Computed values

Crystal & Case & Theory & Remark & Result \\
\hline
perfect crystal of fcc Cu & T = 0 K, pulled ⊥ (210), fixed transverse lattice, no shear, minimal cell (no slip possible), σ > 0 in tension & DFT (r2SCAN) & - & normal stress σ at a strain of 18% 20.5 GPa; normal stress σ at a strain of 21% 21.4 GPa; normal stress σ at a strain of 24% 22.1 GPa; normal stress σ at a strain of 27% 22.5 GPa; normal stress σ at a strain of 30% 22.7 GPa; normal stress σ at a strain of 30.75% 22.7 GPa \\
Σ3 (112)[1-10] symmetric tilt grain boundary in bcc Mo & 0 K tensile test along the boundary normal without Poisson contraction, 20-site bicrystal, smallest width 2.7 Å, boundary separation 13 Å, cutoff energy 450 eV, strain referenced to the pristine bicrystal length, tensile positive & DFT (r2SCAN) & not fully relaxed & normal stress σ at a strain of 22.5% 27.0 GPa; normal stress σ at a strain of 24% 28.1 GPa \\
perfect crystal of fcc Ir & T = 0 K, pulled ⊥ (113), fixed transverse lattice, no shear, minimal cell (no slip possible), σ > 0 in tension & DFT (PBEsol) & - & normal stress σ at a strain of 18% 53.6 GPa; normal stress σ at a strain of 19.5% 53.7 GPa; normal stress σ at a strain of 20.25% 53.7 GPa; normal stress σ at a strain of 21% 53.6 GPa; normal stress σ at a strain of 24% 52.8 GPa; normal stress σ at a strain of 27% 51.6 GPa \\
Ni substituting for W at the Σ7 (321)[-111] symmetric tilt grain boundary in bcc W & one nickel atom for every 0.38 nm² of grain boundary, elongated normal to it at 0 K with transverse dimensions constrained, 60-site bicrystal of least width 5.5 Å, boundaries separated by 13 Å, strain based on the clean bicrystal's length, positive values tensile & RPBE & not fully relaxed & normal stress σ at a strain of 10.5% 19.8 GPa; normal stress σ at a strain of 12% 19.5 GPa \\
Hg substituting for Al at the Σ7 (321)[-111] symmetric tilt grain boundary in fcc Al & one mercury atom for every 0.30 nm² of grain boundary, elongated normal to it at 0 K with transverse dimensions constrained, 52-site bicrystal of least width 4.9 Å, boundaries separated by 14 Å, strain based on the clean bicrystal's length, positive values tensile & DFT (r2SCAN) & not fully relaxed & normal stress σ at a strain of 18% 4.4 GPa \\